DFT results

1. PtPI in P3m1, sheet, 1 layer: PW91 (remark: doubtful) ionization potential 4.50 eV
2. sinoite (disilicon dinitride oxide), Ga replacing Si, doped with 12.5% gallium: DFT (PBEsol) (remark: doubtful: the moment doesn't fit the electron count, so bands are partly filled on this k-mesh) net spin moment of the cell 0.886 μB, largest spin moment on one atom 0.167 μB
3. (110) CuAu-type BiNa surface, thickness t = 7.2 Å: DFT (PBEsol) work function 3.79 eV
4. Au2Bi2InSn in R3m, no. 160: SevenNet-0 (machine-learned potential) formation energy -0.13 eV/atom
5. CO2Si2 in I-4m2, no. 119, two-dimensional structure, 2 monolayers: DFT (LDA) cleavage energy 0.24 J/m2
6. VW2CN2 in Amm2, (010) surface, 5.7 Å film: DFT (PBEsol) surface energy 3.07 J/m2
7. PtSSe in P3m1, sheet, 1 layer: rev-vdW-DF2 (remark: doubtful) electron affinity 4.35 eV
8. stage-2 lithiated graphite (C12Li), two-dimensional structure, 1L nanosheet: DFT (LDA) work function 3.64 eV
9. W2Cr2CN in P4mm, neutral C-on-N antisite, 24-atom cell, from the pure elements: MACE-MPA-0 (machine-learned potential) formation energy 0.15 eV
10. NiPt2Pd3Si3 in Amm2: DFT (PBE) (remark: doubtful: it includes the strain energy of another functional's geometry) energy of mixing from PtPdSi and NiPdSi in the Amm2 structure -27.39 meV/atom
11. C3NbTa5 in P1, no. 1, neutral antisite Nb on the C sublattice (next to 1 Nb and 5 Ta), simulation box of 36 atoms: DFT (r2SCAN) density of states within about 0.4 eV of the Fermi level 0.393 states/eV per atom
12. IrLaSi3 in I4mm, no. 107: PBEsol+SOC density of states within about 0.2 eV of the Fermi level 0.314 states/eV per atom